Computed values

We ran SCAN on L12 zirconium trialuminide (Pm-3m, cubic) and found that its density of states N(E) averaged over approximately EF ± 0.4 eV is 0.408 states/eV per atom.
When SnGe7Se8 (Cm, monoclinic) is calculated with HSE06, the calculated energy band gap is 1.38 eV.
When an ultrathin sheet of silver(II) trifluoromethanesulfonate (P-1, triclinic) (1 ML) is calculated with r2SCAN+D3(BJ), the mean nearest-neighbour (NN) spacing is 1.437 angstrom, the thickness t measured between outermost atomic centres is 8.265 angstrom, the lattice parameter along the a axis is 4.891 angstrom and the lattice constant b is 5.051 angstrom.
When the neutral gold vacancy (VAu) (site 1 of 4) in Pd3Au8 (C2/m, monoclinic) (Au-rich environment, 33 atoms per supercell) is calculated with PBEsol, the energy of formation is 1.09 eV.
When the Pb3SnS4(010) surface (P21/m, monoclinic) (thickness t = 8.3 Å) is calculated with HSE06, the E_vac − E_CBM is 3.05 eV.
When the CdHg4SSe4(100) surface (I-4m2, tetragonal) (thickness t = 4.3 Å) is calculated with r2SCAN, the VBM depth below vacuum is 5.65 eV.
We ran OFR2 on lithium incorporated on the boron sublattice (LiB) (5-fold site) in magnesium tetraboride (Pnma, orthorhombic) (1/32 substitution) and found that its substitution energy E_sub is 3.61 eV.
When a (0001)-cut slab of lanthanum metal (around 15 Å in thickness) is calculated with PBEsol, the lattice parameter along the a axis is 3.658 angstrom, the mean nearest-neighbour (NN) spacing is 3.605 angstrom and the thickness t measured between outermost atomic centres is 11.88 angstrom.
We ran PBEsol on La3GeN (P4/mbm, tetragonal) (remark: without LO-TO splitting) and found that its ω_max(Γ) is 379 cm⁻¹.
We ran r2SCAN+SOC on Hf6CuAs2 (P-62m, hexagonal) (remark: doubtful: it includes the strain energy of another functional's geometry) and found that its E_form is -0.65 eV/atom.
When Mn3Pt4Ni4 (Immm) is calculated with PBEsol, the atomic volume is 12.7 Å³ per atom.
We ran HSE06 on the Ba6Mg2In(001) surface (Fmmm, orthorhombic) (thickness t = 9.1 Å) (remark: doubtful) and found that its density of states N(E) averaged over approximately EF ± 0.2 eV is 1.028 states/eV per atom.
We ran BLYP on rhenium incorporated on the aluminum sublattice (ReAl) in chalcopyrite copper aluminium ditelluride (1/8 substitution) and found that its substitution energy E_sub is 4.34 eV.
When Cs2MnF2Cl4 (I4/mmm, tetragonal) is calculated with r2SCAN, the lattice parameter along the a axis is 6.941 angstrom and the lattice constant c is 10.38 angstrom.
When the Ba2Pd6GeAs(11-20) surface (R-3m, rhombohedral) (thickness t = 10.0 Å) is calculated with HSE06, the density of states N(E) averaged over approximately EF ± 0.2 eV is 0.228 states/eV per atom.
We ran HSE06 on the (110) surface of Zr2FeIn (P4/mmm) (6.7 Å film) and found that its calculated energy band gap is 0.00 eV.
We ran vdW-DF-cx on the RuCoNi(010) surface (Pmm2, orthorhombic) (thickness t = 8.9 Å) (remark: doubtful: it includes the strain energy of another functional's geometry) and found that its E_surf is 3.30 J/m^2.
When neutral nitrogen on the gallium site (NGa) in SrCuGaN (P4/nmm, tetragonal) (32-atom simulation cell) is calculated with r2SCAN+SOC, the density of states N(E) averaged over approximately EF ± 0.4 eV is 0.307 states/eV per atom.
We ran r2SCAN on a neutral Si-on-Hf antisite in Hf2Mo3Si (P63/mmc) (36-atom cell) and found that its density of states N(E) averaged over approximately EF ± 0.4 eV is 0.646 states/eV per atom.
When Li substituting for Na (site 2 of 2) in KNa2BiBr6 (R3) (1 in 6) is calculated with PET-OMat-S (machine-learned potential), the substitution energy E_sub is 0.23 eV.
When AlPSiS (P3m1, trigonal) is calculated with HSE06+D3, the calculated energy band gap is 1.86 eV.
We ran PBEsol on neutral aluminum on the niobium site (AlNb) in Nb6MnAl (Pm-3, cubic) (32-atom simulation cell) and found that its average nearest-neighbor outward relaxation at the defect site is -0.005 angstrom and its largest host-atom relaxation distance is 0.061 angstrom.
We ran HSE03 on the Hf2S3(010) surface (C2/m, monoclinic) (thickness t = 15.9 Å) and found that its density of states N(E) averaged over approximately EF ± 0.2 eV is 0.334 states/eV per atom.
We ran rVV10 on a sheet of PbCdBr2I2 (C2/m) (2 layers) and found that its conduction-band effective mass is 0.36 m_e.